Compound  Space group  Theory  Computed E_g [eV]
rhombohedral Cr3Mo3Sn2  R-3  HSE06 hybrid DFT  0.00